rhombohedral BCAO (R$\bar{3}$, no. 148) by r2SCAN+U => calculated band gap 2.95 eV
cubic CScTa (F$\bar{4}$3m, no. 216) by r2SCAN => K$_{0}$ 140 GPa
Mg3Zn16AlO(OH)20F19 (P1) by r2SCAN => mean atomic volume 8.8 Å3/atom
cubic Ba$_{2}$CaO$_{6}$Se(110) (Fm$\bar{3}$m, no. 225) by r2SCAN => γ$_{surf}$ 1.20 J/m^2
hexagonal Ba$_{2}$Cl$_{2}$KP(0001) (P6$_{3}$/mmc, no. 194) by r2SCAN+rVV10 => depth of the valence band maximum below the vacuum level in semilocal DFT 1.09 eV, CBM depth below vacuum (semi-local functional) -0.47 eV
defect pyrochlore O$_{13}$Pb$_{4}$Ru$_{4}$ by r2SCAN => magnetic moment 0.00 μB per atom
triclinic O$_{17}$Pb$_{12}$ (P$\bar{1}$, no. 2) by r2SCAN => magnetic moment 0.00 μB per atom
monoclinic Cs$_{2}$GeSb$_{2}$ (C2/c, no. 15) by r2SCAN+rVV10 => enthalpy of formation -0.46 eV atom⁻¹
rhombohedral O$_{22}$P$_{6}$PtSb$_{2}$ (R$\bar{3}$, no. 148) by r2SCAN+rVV10 => modulus of rigidity 49 GPa, Young's modulus 118 GPa
hexagonal CGa$_{3}$Ta$_{2}$Zr$_{3}$(11$\bar{2}$2) (P6$_{3}$/mcm, no. 193) by PBEsol => γ$_{surf}$ 2.35 J/m^2
MnB2 (Pnma), (301) surface by r2SCAN => γ$_{surf}$ 2.44 J/m^2
hexagonal Ba$_{3}$O$_{12}$Sc$_{2}$Te$_{2}$ (P$\bar{6}$m2, no. 187) by r2SCAN => mean atomic volume 15.5 Å3/atom
rhombohedral Al$_{28}$MgO$_{42}$ (R3, no. 146) by HSE06 => calculated E$_{g}$^dir 3.12 eV
η-carbide-type Cu$_{3}$OTi$_{3}$(111) by r2SCAN => γ$_{surf}$ 1.89 J/m^2
wurtzite cadmium selenide (P6$_{3}$mc, no. 186) by HSE06 => calculated band gap 1.58 eV [experiment: band gap 1.74 eV (hexagonal)]
monoclinic Bi$_{3}$Mn$_{2}$S$_{7}$SbSe(001) (Cm, no. 8) by r2SCAN+rVV10 => γ$_{surf}$ 0.27 J/m^2